Calculated properties

r2SCAN gives MgPb2SnSe2S2 (space group P2/m) (remark: doubtful: the cell and its end members may not have kept one structure) an alloy formation enthalpy from the P2/m parent compounds MgPb$_2$SnS$_4$ and MgPb$_2$SnSe$_4$ of 18.00 meV atom⁻¹.